Calculated properties

formula & space group & theory & result \\
\hline
SrPtGeO$_{6}$ & P-31c & r2SCAN & largest spin moment within a sphere 0.51 μB \\
Gd$_{4}$TiO$_{4}$Te$_{4}$ & C2/m & r2SCAN & largest spin moment within a sphere 6.85 μB \\
Hf-Zr-Mn compound Hf$_{2}$ZrMn$_{9}$ & R-3m & r2SCAN & largest spin moment within a sphere 3.36 μB \\
Cu3(AsF6)F6 & Im-3m & r2SCAN & largest spin moment within a sphere 0.87 μB \\
Rb4OsN3 & P-1 & r²SCAN+rVV10 & largest spin moment within a sphere 0.23 μB \\
VO(SeO$_{3}$)·H$_{2}$O & P-1 & r²SCAN+U+rVV10 & largest spin moment within a sphere 0.71 μB \\
Cu$_{2}$NiBS$_{4}$ & I-4 & r2SCAN & largest spin moment within a sphere 1.19 μB \\
KNaFe2Br6 & C2/c & r²SCAN+U+rVV10 & largest spin moment within a sphere 3.53 μB; best other order less best altermagnet -0.4 meV per magnetic atom \\
Sc$_{3}$S (scandium sulfide) & Cmcm & r2SCAN & largest spin moment within a sphere 0.19 μB \\
EuNiGe$_{3}$ (europium nickel germanide) & I4mm & r2SCAN & largest spin moment within a sphere 6.76 μB \\
Sc3Mn2Ga9 & Immm & r2SCAN & largest spin moment within a sphere 3.28 μB \\
Zr-Fe compound Zr$_{3}$Fe$_{2}$ & P4/mmm & r2SCAN & largest spin moment within a sphere 1.66 μB \\